Simulation summary

## AlEt3 adsorbed on bare β-Si3N4(0001), coverage 0.67 × 10¹⁴ cm⁻², molecular state
r²SCAN+rVV10 results
remark: the surface is metastable, as it has a lower form; at best metastable, as a reacted form is lower in r2SCAN+rVV10
E_def,surf: 1.00 eV
E_def(adsorbate): 3.93 eV
interaction term of the adsorption energy, with adsorbate and surface in their deformed geometries: -9.26 eV
change in nonlocal dispersion energy on adsorption: -0.66 eV

## bare (001) surface of C54-TiSi₂, surface Ti atom (bonded to 7 Si, and to N of the adsorbate; 0.2 Å above the adsorbate-free surface's top heavy atom) beside intact adsorbed ZrCp(NMe2)3, adsorbed at a surface density of 0.64 × 10¹⁴ per cm²
r²SCAN ΔSCF on r²SCAN+rVV10 geometries results
remark: its lab check passed, but had no case like this; the thin slab distorts; the surface is metastable, as it has a lower form; its calibration, in a metal, may not carry over; at best metastable, as a reacted form is lower
EB(Ti 2p3/2) (EF = 0, calibrated to one experimental line): 454.13 eV

## Ga₂O₃ with an amorphous structure, Ga atom (bonded to 4 O; 3.25 Å from the defect) at interstitial H (charge +1; as a hydroxyl; nearest metals Ga at 2.4 Å, Ga at 2.7 Å, Ga at 3.1 Å, Ga at 3.3 Å and Ga at 3.3 Å)
HSE06 on r²SCAN geometries results
remark: such values missed their lab check; a learned potential made the glass
quadrupole interaction constant C_Q of the ⁷¹Ga nucleus: 25.9 MHz

## the reaction Si3H8* → SiH3SiH2* + SiH3* on Si-terminated TaSi2(10-12) precovered with 7.9 CH3O per nm², 1.53 nm² cell
harmonic transition-state theory on r²SCAN+rVV10//rev-vdW-DF2 results
remark: the same calculation in rev-vdW-DF2 missed its lab check on clean surfaces' barriers; the surface itself rearranges; the layer rearranges into a lower form than its reference; an adsorbed state may be short-lived; it may split as it lands; the layer has a lower arrangement that the search missed; counts from the reactant's rearranged layer; the top may be too high, as its layer is in a higher form than the reactant's; the search may have missed a lower arrangement of the layer; may include a further rebuilding of the surface; getting through the layer probably has a higher barrier; only an estimate, as no saddle converged
200 °C forward rate constant, log10(k/s⁻¹): -4.6
300 °C forward rate constant, log10(k/s⁻¹): -2.1
400 °C forward rate constant, log10(k/s⁻¹): -0.3